DFT results

r²SCAN predicts that triclinic MgSe2O7 (P-1) has a VB1–VB2 splitting of 0.01 eV.
r2SCAN+rVV10 predicts that trigonal ErCaCsCl6 (P312) has a VB1–VB2 splitting of 0.00 eV.
r2SCAN+rVV10 gives rhombohedral SiAs (R-3m) a VB1–VB2 splitting of 1.19 eV.
r²SCAN gives inverse spinel TiMg2O4 (Imma) a VB1–VB2 splitting of 0.00 eV.
r²SCAN predicts that Ca3In2Si3O12 (Ia-3d) has a VB1–VB2 splitting of 0.00 eV.
r2SCAN+rVV10 predicts that RbK2Br3 (Immm) has a VB1–VB2 splitting of 0.00 eV.
r2SCAN+rVV10 gives trigonal In4MgS7 (P-3m1) a VB1–VB2 splitting of 0.12 eV.
r²SCAN predicts that InTlS2-III (P63/mmc) has a VB1–VB2 splitting of 0.77 eV.
r2SCAN+rVV10 gives monoclinic SnZn2Rb2Te4 (C2/m) a VB1–VB2 splitting of 1.02 eV.
r²SCAN predicts that tetragonal Ag2LiPSe4 (I-4) has a VB1–VB2 splitting of 0.50 eV.
r2SCAN+rVV10 predicts that orthorhombic InScSr2Se5 (Cmc21) has a VB1–VB2 splitting of 0.00 eV.
r2SCAN+rVV10 predicts that HfP2O6F2 (P-3m1) has a VB1–VB2 splitting of 0.34 eV.
r2SCAN+rVV10 predicts that cubic TlKFr2Br6 (Fm-3m) has a VB1–VB2 splitting of 0.00 eV.
r²SCAN predicts that Ag2CdSiSeS3 (Cm) has a VB1–VB2 splitting of 0.45 eV.
r²SCAN gives CsNa2BN2 (I4/mmm) a VB1–VB2 splitting of 0.00 eV.
r²SCAN predicts that monoclinic PdBi4O7 (C2/m) has a VB1–VB2 splitting of 0.22 eV.
r²SCAN gives orthorhombic Li2GeSiSe4 (Pmn21) a VB1–VB2 splitting of 0.00 eV.
r2SCAN+rVV10 predicts that orthorhombic HfBa2Se3S (Immm) has a VB1–VB2 splitting of 0.01 eV.
r2SCAN+rVV10 gives monoclinic AuPbLiSe2 (P2/c) a VB1–VB2 splitting of 0.80 eV.
r²SCAN gives NaLi4ReO6 (C2/m) a VB1–VB2 splitting of 0.09 eV.
r²SCAN predicts that monoclinic SrCF (C2/m) has a VB1–VB2 splitting of 0.61 eV.
r²SCAN gives monoclinic RbCrUO6(OH)·H2O (P21/c) a VB1–VB2 splitting of 0.00 eV.
r2SCAN+rVV10 gives monoclinic ZnCaRbCl5 (C2/c) a VB1–VB2 splitting of 0.00 eV.
r²SCAN gives KZn2(BO3)Cl2 (R32) a VB1–VB2 splitting of 0.40 eV.
r²SCAN predicts that monoclinic Ho2Si4CN6 (P21/c) has a VB1–VB2 splitting of 0.00 eV.
r2SCAN+rVV10 predicts that rhombohedral TeSe2O6 (R3) has a VB1–VB2 splitting of 1.97 eV.
r²SCAN predicts that trigonal TiAgLiF6 (P-31c) has a VB1–VB2 splitting of 0.00 eV.
r2SCAN+rVV10 predicts that cubic Bi4Au3Nd3 (I-43d) has a VB1–VB2 splitting of 0.00 eV.
r²SCAN gives orthorhombic YLu7O12 (I212121) a VB1–VB2 splitting of 0.00 eV.
r²SCAN predicts that tetragonal TaO5As (P4/n) has a VB1–VB2 splitting of 0.00 eV.
r2SCAN+rVV10 predicts that CaFe2O4-type Dy2BaS4 has a VB1–VB2 splitting of 0.01 eV.
r²SCAN predicts that orthorhombic CuCNH2S2 (P212121) has a VB1–VB2 splitting of 0.00 eV.